Calculated properties

With DFT-r2SCAN, we obtain for Co2C in P-31m (on the lattice of Co2N) an average DOS within approximately ±0.2 eV of the Fermi level of 1.044 states/eV per atom.
With DFT-PBEsol, we obtain for Ru2PtPdNi4 in Pmm2 an average DOS within approximately ±0.2 eV of the Fermi level of 1.695 states/eV per atom.
Calculations on Hf5TaAg2 in P-4m2 (-2.4% uniaxial strain along [001]) with DFT-PBEsol yield an average DOS within approximately ±0.2 eV of the Fermi level of 0.944 states/eV per atom, an E_strain of 9.096 meV/atom and a σ (uniaxial, tension positive) of -6.327 GPa.
Calculations on Mg2InN in R-3m with BEEF-vdW yield an average DOS within approximately ±0.2 eV of the Fermi level of 0.235 states/eV per atom and a Fermi velocity averaged over the Fermi surface of 6.504 10⁵ m/s.
Calculations on GdZrSb in I4/mmm (at 4 GPa) with DFT-PBEsol yield an average DOS within approximately ±0.2 eV of the Fermi level of 0.917 states/eV per atom, a spin polarization near the Fermi level of -24.72 % and a maximum spin magnetic moment on a single atom of 6.919 μB.
With WC, we obtain for Ti6ScInN2 in P4/mmm (remark: doubtful: the average over energy may be far from the value at the Fermi level itself, and can even change the other way) an average DOS within approximately ±0.2 eV of the Fermi level of 0.923 states/eV per atom.
Calculations on CsCl-type ScRu with DFT-PBEsol yield an average DOS within approximately ±0.2 eV of the Fermi level of 0.959 states/eV per atom, a Fermi velocity averaged over the Fermi surface of 5.120 10⁵ m/s, a Voigt–Reuss–Hill shear modulus of 57.40 GPa, a Young's modulus (Voigt–Reuss–Hill average) of 153.5 GPa, a C11 of 257.0 GPa and a C12 of 106.7 GPa. Measurements on it find a Young's modulus of 155 GPa (B2).
Calculations on Cu7PtAu in Imm2 (+0.8% biaxial strain in the (100) plane) with DFT-PBEsol yield an average DOS within approximately ±0.2 eV of the Fermi level of 0.329 states/eV per atom, an E_strain of 1.112 meV/atom and an average of the two in-plane principal stresses (tension taken as positive) of 2.018 GPa.
Calculations on MnCo4Ga3 in Pmmm (biaxial ε∥ = +2.4%, (100) plane) with DFT-PBEsol yield an average DOS within approximately ±0.2 eV of the Fermi level of 0.536 states/eV per atom, a spin polarization near the Fermi level of 44.18 %, a maximum spin magnetic moment on a single atom of 2.812 μB and an average of the two in-plane principal stresses (tension taken as positive) of 5.072 GPa.
Calculations on Nb5Ag in Cmmm (uniaxial strain ∥ [001]: +1.6%, transverse dimensions constant) with DFT-r2SCAN yield an average DOS within approximately ±0.2 eV of the Fermi level of 0.925 states/eV per atom, an E_strain of 3.150 meV/atom and a σ (uniaxial, tension positive) of 3.848 GPa.
With DFT (LDA), we obtain for Mg2Sc6O in Fm-3m (-2.4% biaxial strain in the (001) plane) an average DOS within approximately ±0.2 eV of the Fermi level of 1.188 states/eV per atom.
Calculations on Co2Fe4Ni3 in C2/m (in the Co2Pt4Ni3 lattice) with DFT-PBEsol yield an average DOS within approximately ±0.2 eV of the Fermi level of 1.236 states/eV per atom, a spin polarization near the Fermi level of -73.80 % and a maximum spin magnetic moment on a single atom of 2.807 μB.
Calculations on BaSrIr2O6 in P3m1 with MS2 yield an average DOS within approximately ±0.2 eV of the Fermi level of 0.491 states/eV per atom.
With DFT-r2SCAN, we obtain for VPt2Ge in I4/mmm (on the lattice of VNi2Ge) an average DOS within approximately ±0.2 eV of the Fermi level of 0.472 states/eV per atom, a Fermi velocity averaged over the Fermi surface of 4.277 10⁵ m/s, a spin polarization near the Fermi level of 13.80 % and a maximum spin magnetic moment on a single atom of 1.300 μB.
With DFT-HSE06, we obtain for Cu2GeTe3 in Imm2 (uniaxial strain ∥ [001]: +1%, transverse dimensions constant) an average DOS within approximately ±0.2 eV of the Fermi level of 0.070 states/eV per atom.
Calculations on TaPt2S2Se4 in P3m1 (-1% uniaxial strain along [11-20]) with HSE06+D3(BJ) yield an average DOS within approximately ±0.2 eV of the Fermi level of 0.187 states/eV per atom.